DFT results

The (Mg_{Hf}–Vac_{O}) defect complex in polar orthorhombic hafnium dioxide in #29 (charge -1, spin 1/2, on the O site with 3 Hf at a mean 2.10 Å, about C1 symmetry, nucleus: O with 4 Hf at 2.06 to 2.25 Å, 5.46 Å from the atom with the most spin) was studied in PBEsol on HSE06 geometries (remark: the electron may be partly the host's own), where its isotropic ¹⁷O hyperfine coupling a equals -11.6 MHz, its axial ¹⁷O hyperfine coupling b (A∥ = a + 2b) equals -1.60 MHz, its quadrupole coupling eQVzz/h of ¹⁷O equals -1.11 MHz and its net spin on the atom (in its Voronoi cell) equals 0.012 electrons.
Within r²SCAN on HSE06 geometries, C on O's site next to Si on Hf's site in HfZrO4 in Pc (polar orthorhombic phase, Hf and Zr in alternate (001) planes, charge +1, spin 1/2, on the O site with 2 Hf and 1 Zr at a mean 2.11 Å, about C1 symmetry, nucleus: O with 2 Zr at 2.02 to 2.16 Å and 1 Hf at 2.08 Å, 2.78 Å from the atom with the most spin) (remark: in a test radical the isotropic part was over 25% off the all-electron value) is found to have an isotropic ¹⁷O hyperfine coupling a of -10.4 MHz and an axial ¹⁷O hyperfine coupling b (A∥ = a + 2b) of -3.98 MHz.
The (La_{Al}–O_{i}) defect complex in corundum (aluminium oxide) (charge +1, spin 1/2, about C1 symmetry, nucleus: O with 3 Al at 1.81 to 1.93 Å and 1 La at 2.16 Å, 2.4 Å from the atom with the most spin) was studied in DD-PBE0 on HSE06 geometries, where its isotropic ¹⁷O hyperfine coupling a equals -4.43 MHz, its axial ¹⁷O hyperfine coupling b (A∥ = a + 2b) equals -3.48 MHz, its quadrupole coupling eQVzz/h of ¹⁷O equals 3.38 MHz and its net spin on the atom (in its Voronoi cell) equals 0.016 electrons.